Computed values

According to HSE06, an O vacancy with added S near the interface of amorphous Al2O3 on amorphous InGaZnO4 (5.1 Å into the amorphous Al2O3 from interface 1) (remark: one site in one model; a nearby site is lower; a lower state of another sort isn't counted; a lower structure may be missing; the passivant doesn't stay bonded at the defect; the defect moves or rebonds away from this site; an unsure charge correction; not checked against measurements) has a binding energy of S relative to a free S atom (positive if bound), Fermi level at the VBM of amorphous InGaZnO₄ of 7.58 eV.
At the r2SCAN level, a missing As atom with added S near the Al₂O₃-on-As-terminated-In₀.₅Ga₀.₅As(001) interface (1.1 Å deep in In₀.₅Ga₀.₅As, interface 1, top As-terminated In₀.₅Ga₀.₅As(001)/Al₂O₃ interface) (remark: one site in one model; not checked against measurements) shows an energy released on binding a free S atom, with the defect in charge state +1 both before and after of 5.44 eV, a binding energy relative to an isolated S atom (positive if bound) with the Fermi level at the valence band maximum of In₀.₅Ga₀.₅As of 5.44 eV, a BE w.r.t. free S atom (positive = bound, midgap EF in In₀.₅Ga₀.₅As) of 5.44 eV and an energy gain on capture of a neutral S atom from vacuum (Fermi level at the In₀.₅Ga₀.₅As conduction-band minimum, positive if exothermic) of 5.44 eV.
At the r2SCAN level, a C dangling bond (backed by three C, a C on a Si site of the top layer) with added S near the interface of SiO2 on the polar faces of 4H-SiC (model 4) (1.1 Å into the 4H-SiC from interface 1, the Si face, (0001), of 4H-SiC against SiO2) (remark: one site in one model; the site was built around H, so may be tight; a lower structure may be missing; its depth differs with its charge; not checked against measurements) shows an energy released on binding a free S atom, with the defect in charge state 0 both before and after of 2.17 eV, an energy released on binding a free S atom, with the defect in charge state -1 both before and after of 3.31 eV, a sulfur binding energy referenced to the isolated atom (εF = E_VBM of 4H-SiC, positive if favorable) of 1.12 eV, a binding energy with respect to free atomic sulfur for a mid-gap Fermi level in 4H-SiC (positive means favourable) of 2.17 eV and an E_bind(S) (isolated-atom reference, exothermic positive, EF = E_CBM of 4H-SiC) of 3.04 eV.